First-principles data

amorphous SiO₂ film surface with an areal OH density of 4.1/nm², Mo(CO)6 adsorbed on a full inhibitor layer of butylphosphonic acid (bound by BuPO3H2 + OH* → PC4H10O3* + H2O; 3.4 per nm²), less one molecule per cell,, 1.45 nm² cell by transition-state theory on ωB97M-V//r2SCAN+rVV10 (remark: not checked against measurements; one patch of a glass that a learned potential made; the slab has a lower form; with estimated vibrations) → Arrhenius activation energy of molecular desorption (250 °C) 0.88 eV, log10 of the rate constant of molecular desorption in s⁻¹ (150 °C) 5.9, log10 of the rate constant of molecular desorption in s⁻¹ (250 °C) 7.9, log10 of the rate constant of molecular desorption in s⁻¹ (350 °C) 9.3
a-Si₃N₄ with an areal density of 4.3 per nm² for NH₂ and 4.3 per nm² for NH, 1-hexene adsorbed, 1.16 nm² cell by transition-state theory on r2SCAN+rVV10 (remark: not checked against measurements; one patch of a glass that a learned potential made; the slab has a lower form) → Arrhenius activation energy of molecular desorption (250 °C) 0.54 eV, log10 of the prefactor of molecular desorption in s⁻¹ (250 °C) 16.8, log10 of the rate constant of molecular desorption in s⁻¹ (150 °C) 10.3, log10 of the rate constant of molecular desorption in s⁻¹ (250 °C) 11.6, log10 of the rate constant of molecular desorption in s⁻¹ (350 °C) 12.4, log10 of the rate constant of molecular desorption in s⁻¹ (450 °C) 12.9